Simulation summary

formula  space group  theory  mean Fermi velocity ⟨vF⟩ [10⁵ m/s]
BaClPTi  R3m  PBEsol  1.602